[LAK] Re2SSeTe2 (P3m1) (remark: doubtful: it includes the strain energy of another functional's geometry): ΔEf = 0.09 eV/atom
[r2SCAN meta-GGA] MoPbS4 (#65): ΔEf = -0.24 eV/atom
[DFT (PBEsol)] La3BiAl2O9 (#123): ΔEf = -2.72 eV/atom
[SCAN] rhombohedral MoB2 (remark: doubtful: it includes the strain energy of another functional's geometry): ΔEf = -0.40 eV/atom [experiment: MoB2 (hexagonal, P6/mmm): formation enthalpy = -96.3 kJ/mol (298 K)]
[SevenNet-l3i5 (machine-learned potential)] AlInO3 (#167): ΔEf = -2.19 eV/atom
[DFT-LDA] LiRhGa2 (#225): ΔEf = -0.59 eV/atom
[DFT-LDA] ordered Ga0.5Al0.5N (#156) (remark: doubtful: it includes the strain energy of another functional's geometry): ΔEf = -1.19 eV/atom
[SCAN] Al6NP3Sb2 (#156) (remark: doubtful: it includes the strain energy of another functional's geometry): ΔEf = -0.40 eV/atom